Simulation summary

At the PBEsol level, MgScPtCu (F$\bar{4}$3m) shows an average volume per atom of 16 Å³ per atom.

According to r2SCAN+D3(BJ), Li$_{2}$MgCl$_{4}$ (Cmmm) has an ε$_{s}$ of 8.

At the PET-OMat-S (machine-learned potential) level, LaYCo (Immm) (under uniaxial strain of +1.6% in the [100] direction) (remark: without LO-TO splitting) shows a highest-frequency Γ mode without LO–TO splitting of 174 cm^-1.

At the HSE06 level, Sc2N (P-3m1) shows an electronic density of states near the Fermi level (within about 0.2 eV) of 0.655 states/eV per atom, an average v$_{F}$ of 3.129 10⁵ m/s, an elastic stiffness constant C$_{11}$ of 245.5 GPa, an elastic stiffness constant C$_{12}$ of 67.76 GPa, an elastic stiffness constant C$_{13}$ of 31.75 GPa and an elastic stiffness constant C$_{33}$ of 222.2 GPa.

According to LDA, ordered W$_{0.5}$Mo$_{0.5}$Pt (Pmmm) has a wavenumber of the lowest-lying optical phonon at the Brillouin zone centre (negative if imaginary) of 101.5 cm^-1.

At the PBEsol level, MgSbSe$_{2}$I (C2/m) shows a calculated minimum vertical band gap of 1.386 eV.

According to HSE06, AgInSTe (Cc) has a wavenumber of the lowest-lying optical phonon at the Brillouin zone centre (negative if imaginary) of 34.59 cm^-1.

According to r2SCAN, ZrWN$_{2}$ (P$\bar{6}$) has an electronic density of states near the Fermi level (within about 0.4 eV) of 0.162 states/eV per atom.

At the PBEsol level, W3Mn (Cmmm) shows a wavenumber of the lowest-lying optical phonon at the Brillouin zone centre (negative if imaginary) of 86.92 cm^-1.

At the evGW0@r2SCAN level, AgP2 (P21/c) shows a calculated E$_{g}$ of 1.1 eV.

According to r2SCAN+rVV10, TaMnS$_{4}$ (P2/m) has a calculated E$_{g}$ of 0.0 eV.

According to r2SCAN, Rb$_{3}$K$_{3}$Hg$_{3}$Te$_{2}$Se (Imm2) (at p = 3 GPa) has a first-shell Rb bond distance (max.) of 4.314 Å and a relative change in volume ΔV/V$_{0}$ of -12.24 %.

At the GAM level, Na$_{2}$AgNbO$_{4}$ (I$\bar{4}$2m) shows an elastic stiffness constant C$_{13}$ of 38.55 GPa, an elastic stiffness constant C$_{33}$ of 58.32 GPa, an elastic stiffness constant C$_{44}$ of 23.88 GPa, a Poisson's ratio (Voigt–Reuss–Hill average) of 0.332, a polycrystalline longitudinal elastic wave velocity v$_{l}$ of 4.332 km/s and a v$_{t}$ (polycrystal) of 2.174 km/s.

At the TASK level, Mg2In2O5 (R3m) (+3% uniaxial strain along [0001], other dimensions held) shows a calculated minimum vertical band gap of 3.171 eV.

According to r2SCAN+rVV10, HfTaTi$_{3}$Ir (R3m) has an electronic density of states near the Fermi level (within about 0.4 eV) of 0.934 states/eV per atom.

According to PBEsol, CaZrP$_{2}$ (R$\bar{3}$m) has an elastic stiffness constant C$_{13}$ of 58.88 GPa, an elastic stiffness constant C$_{33}$ of 142.9 GPa, an elastic stiffness constant C$_{44}$ of 72.29 GPa, a Poisson's ratio (Voigt–Reuss–Hill average) of 0.236, a polycrystalline longitudinal elastic wave velocity v$_{l}$ of 6.421 km/s and a v$_{t}$ (polycrystal) of 3.775 km/s.

At the GAM level, In$_{4}$Al$_{4}$NAs$_{7}$ (R3m) (at p = 2 GPa) shows an average volume per atom of 25 Å³ per atom.

According to PBEsol, TiRh5 (Cmmm) has a heat of formation of -0.4 eV atom⁻¹.

According to r2SCAN, Sr$_{2}$CaPbS$_{4}$ (P2/m) has an average volume per atom of 26 Å³ per atom.

According to r2SCAN, NbAu$_{2}$ (P6/mmm) has a calculated E$_{g}$ of 0.0 eV.

At the r2SCAN level, La$_{5}$YMo$_{2}$O$_{12}$ (P1) (remark: not the ground state) shows a heat of formation of -3.2 eV atom⁻¹.

According to LDA, HgAlSBr (P3m1) (at the lattice parameters of HgAlSCl) has a wavenumber of the lowest-lying optical phonon at the Brillouin zone centre (negative if imaginary) of 28.67 cm^-1.

At the PBEsol level, Ba2InO3Br (P4/nmm) shows a wavenumber of the lowest-lying optical phonon at the Brillouin zone centre (negative if imaginary) of 37.39 cm^-1, an average ε$_{∞}$ of 4.450 and a n$_{∞}$ (orientational average) of 2.110.

At the HSE06 level, Cu4MnSe4 (I-42m) (at 8 GPa) shows an average volume per atom of 18 Å³ per atom.

At the DD-RSH-CAM level, CsNO$_{2}$ (Cm) shows a calculated minimum vertical band gap of 8.405 eV.

According to HSE12s+SOC, Pt$_{3}$Rh (Pm$\bar{3}$m) (at p = 2 GPa) has a wavenumber of the lowest-lying optical phonon at the Brillouin zone centre (negative if imaginary) of 133.4 cm^-1.

At the r2SCAN level, D019 WCo3 (P63/mmc) (-1% biaxial strain in the (0001) plane) (remark: without LO-TO splitting) shows a highest-frequency Γ mode without LO–TO splitting of 314 cm^-1.

According to r2SCAN, MgZn$_{5}$ (P$\bar{6}$m2) (at the lattice parameters of MgAl$_{5}$) has a calculated E$_{g}$ of 0.0 eV. In the lab, unstrained MgZn5 (phase not stated) shows a band gap of 0 eV (metallic, no gap).

According to PBEsol, YScAlN$_{3}$ (P3m1) (under uniaxial strain of -1.6% in the [1$\bar{1}$00] direction) (remark: without LO-TO splitting) has a highest-frequency Γ mode without LO–TO splitting of 667 cm^-1.

According to rVV10, SSeTe₄Zr₃ (P3m1, No. 156) has an average volume per atom of 29 Å³ per atom.

At the r2SCAN+D3(BJ) level, SrAl2Te4 (I422) shows an average volume per atom of 33 Å³ per atom.

At the PBEsol level, ordered Mg$_{0.4}$Cd$_{0.6}$Te (R3m) (under biaxial strain of -2% in the (10$\bar{1}$0) plane) shows an average volume per atom of 33 Å³ per atom.